Simulation summary

Q: What does r2SCAN+rVV10 give for RbSc₅Te₈ (C2/m, no. 12)?
A: The volume is 31 Å³/atom.

Q: What does r2SCAN give for Rb₂PbGeBr₆ (Pc, no. 7)?
A: The volume is 37 Å³/atom.